Calculated properties

compound & symmetry & functional & result \\
\hline
Al2 Mn1 Pd3 & P4/mmm & DFT (r2SCAN) & imaginary part of the interband dielectric function at 0.5 eV 57; imaginary part of the interband dielectric function at 0.75 eV 71; imaginary part of the interband dielectric function at 1 eV 40; imaginary part of the interband dielectric function at 1.25 eV 19; imaginary part of the interband dielectric function at 1.5 eV 12; imaginary part of the interband dielectric function at 2 eV 11 \\
As1 Mg6 Pd5 & Immm & DFT (r2SCAN) & imaginary part of the interband dielectric function at 3 eV 7.5; imaginary part of the interband dielectric function at 5 eV 4.5 \\
Ca1 O8 P2 V2 & C2/c & r2SCAN+U & 3d orbital population per V atom (occupied states) 3.4; VBM-referenced center of mass of the occupied V 3d partial DOS -1.19 eV; 3p orbital population per P atom (occupied states) 1.0; VBM-referenced center of mass of the occupied P 3p partial DOS -7.92 eV; 2p orbital population per O atom (occupied states) 5.1; VBM-referenced center of mass of the occupied O 2p partial DOS -5.68 eV \\
Nb1 O5 Rb1 Sr2 & Immm & r2SCAN shifted to the HSE06 gap & threshold energy for direct absorption of 1 per micrometer 4.86 eV; computed energy difference ΔE (absorption onset minus band gap) 0.53 eV; threshold energy for direct absorption of 10 per micrometer 5.15 eV; α_dir(589 nm) 0.00 per μm; ideal solar cell efficiency for a 0.5 μm thick absorber with direct absorption only 0.0 % \\
Bi1 Pu2 S6 Tl3 & C2/m & r2SCAN+rVV10 & V/N 26.9 Å^3/atom \\
As2 Cu1 Ga3 Se2 & P-4m2 & DFT (r2SCAN) & bulk elastic modulus 71 GPa \\
Ge1 Ir1 Mn3 & P213 & DFT (r2SCAN) & N_3d(E_F) of Mn in states/(eV·Mn atom) 0.45; N_5d(E_F) of Ir in states/(eV·Ir atom) 0.29; N_4s(E_F) of Ge in states/(eV·Ge atom) 0.026; N_4p(E_F) of Ge in states/(eV·Ge atom) 0.21 \\
Ca1 Ge2 Pd3 & C2/m & DFT (r2SCAN) & V/N 17.7 Å^3/atom \\
In2 Pd1 Rh2 Sc5 & P4/mbm & DFT (r2SCAN) & lightness (L*) 77; CIELAB a* (+ red, − green) 3; b* (CIELAB color) 1; CIELAB chroma C* 3 \\
BaAg2SiTe2Se2 & C2 & r2SCAN+rVV10 shifted to the HSE06 gap & index of refraction for b-polarized light (589 nm) 2.91; refractive index at 589 nm for light polarized at 27° to a 3.07; n(589 nm) at 15° from c 3.25 \\
HfCl4 & P2/c & r2SCAN+rVV10 & bulk elastic modulus 14 GPa \\
Mg1 Sc3 Zn8 & P3m1 & DFT (r2SCAN) & bulk elastic modulus 88 GPa \\